Computed values

With transition-state theory on HSE06-D3(BJ)//r²SCAN+rVV10 with a ωB97M-V cluster correction, we obtain for the etch step (*C)3CH + HF(g) → (*C)3CF + H2(g) (HF replacing H) on H-saturated diamond(111) with every topmost C atom capped by one H (0.88 nm² cell) (remark: r2SCAN+rVV10 missed its lab check on barriers) a log10 of the reaction rate per free site in s⁻¹ from the gas phase at 1 Torr and 25 °C of -56.3, a log10 of the reaction rate per free site in s⁻¹ from the gas phase at 1 Torr and 250 °C of -30.4, a log10 of the reaction rate per free site in s⁻¹ from the gas phase at 1 Torr and 600 °C of -16.4 and a log10 of the rate constant in s⁻¹ for reaction from the adsorbed state at 25 °C of -49.5.

With r²SCAN ΔSCF, we obtain for an O atom (neighbours Ga at 1.89 Å (which has 4 O), Zn at 1.99 Å (4 O), Zn at 2.00 Å (4 O), Zn at 2.05 Å (4 O); 3.89 Å from the defect) at an O vacancy holding one H (charge +1; as H on metal; the missing O was bonded to 1 Ga and 3 Zn; nearest metals Ga at 1.8 Å, Zn at 2.3 Å, Zn at 2.4 Å, Zn at 2.5 Å and Zn at 3.6 Å) in amorphous Ga-Zn oxide (Ga:Zn = 1:2) (remark: not checked against measurements; a learned potential made the glass; without the cell's charged background, about 0.2 eV higher per unit of positive charge) an O 1s XPS binding energy shift vs. the mean over O atoms in the defect-free film of -0.08 eV.